compound, system, method, remark, activation barrier from the separately adsorbed reactants [eV]
the reaction acac* + CH3OH* → Hacac* + CH3O* on Ru(10-15), "Hacac: acetylacetone (enol), acac: acetylacetonate", RPBE//rev-vdW-DF2, a lower minimum lies just before the saddle, 0.42
the reaction MoCl2* + H* → MoCl* + HCl* on Mo(321), -, optB88-vdW//rev-vdW-DF2, "the same calculation in rev-vdW-DF2 missed its lab check; the barrier may be far too high, as the path may not begin at the reactant's lowest pose; probably too high; only an estimate, as no saddle converged", 2.76
*CH2C + *O → *CHC + *OH on Rh(111), -, RPBE//rev-vdW-DF2, -, 1.59